r2SCAN gives monoclinic LiBrO4·H2O (space group C2/c, #15) a static k value of 5.8.
r2SCAN predicts that half-Heusler HfNiSn has a static k value of 23.5.
r²SCAN and r²SCAN+rVV10 gives rhombohedral AgCN (space group R3m, #160) a static k value of 6.1. In experiments on AgCN (R3m), the static permittivity is 5.6 (293 K, at 10 kHz).
r2SCAN gives rhombohedral La(HCO2)3 (space group R3m, #160) a static k value of 7.5.
r2SCAN gives monoclinic K3La(AsO4)2 (space group P21, #4) a static k value of 10.7.
r2SCAN gives cubic Cs3(NH3)4F3 (space group I-43d, #220) a static k value of 6.7.
r²SCAN and r²SCAN+rVV10 predicts that Tl2PdCl4 (space group P4/mmm) has a static k value of 10.0.
r²SCAN and HSE06 gives monoclinic AgCuScF6 (space group C2/c, #15) a static k value of 7.2.